First-principles data

When Pr4MgNi (F-43m) is calculated with DFT (r2SCAN), the V/N is 29.4 Å³ per atom.